Calculated properties

We ran PBEsol ΔSCF on r2SCAN+rVV10 geometries on a Cl atom (in Cl2HMoOS; bonded to Mo; one of 2 alike) of the adsorbed product of the step O-MoOCl3* + H2S → O-MoOCl2(SH)* + HCl (earlier: MoOCl4 binds at O-H and loses Cl as HCl) on (101) face of alpha-cristobalite SiO₂ carrying 4.9 hydroxyls per square nanometre as single silanols (surface coverage 0.61 nm⁻²) (remark: its lab check passed, but had no case like this; the product may have lower forms) and found that its Cl 2p3/2 binding energy (referenced to the vacuum level of the adsorbate-free surface, calibrated to one measured line) is 205.10 eV.